Sr2YTaO6 (P21/c), F on O's site, site 4e at 0.18 0.02 0.27 by r2SCAN with HSE06 band edges (remark: further charges may be stable) → unpaired electrons (charge +1) 0.00, unpaired electrons (charge 0) 1